Simulation summary

compound  space group  system  functional  remark  result
In5GaPSb5  Cm  neutral In vacancy (site 5 of 5), 36-atom cell, from the pure elements  DFT-r2SCAN  doubtful  defect formation energy 2.5 eV
TaFePt2  P4/mmm  -  DFT-r2SCAN  -  density of states within about 0.4 eV of the Fermi level 0.592 states/eV per atom; spin polarisation near the Fermi level 3.19 %; largest spin moment on one atom 2.055 μB
LaCoBN  P4/nmm  (100) surface plane, 9.2 Å film  HSEsol+SOC  doubtful: it includes the strain energy of another functional's geometry  surface energy 2.1 J/m2
ZrV2SnSe8  C2  sheet, 1 layer  rMS-RPBEl  -  net moment 0.2 μB/atom